| Formula | Symmetry | System | experiment | Method | Result |
|---|---|---|---|---|---|
| CsMnBO3 | P2_13 | - | - | PBE+U | max. atomic spin moment ms 4.620 μB |
| rhodochrosite (manganese carbonate) | - | (10-10) plane strained biaxially by -0.5% | unstrained MnCO3 (calcite, R-3c): ordered moment 5 μB (for Mn) | DFT (PBE) | max. atomic spin moment ms 4.390 μB; strain-induced change in total energy 0.332 meV per atom; average in-plane normal stress (+ tensile, − compressive) -0.779 GPa |
| tantalum cobalt carbide Ta3Co5C2 | P4/mbm | - | - | DFT (PBE) | max. atomic spin moment ms 0.710 μB |
| palladium vanadium antimonide Pd3V2Sb4 | P6_3/mmc | - | - | DFT (PBE) | max. atomic spin moment ms 0.730 μB |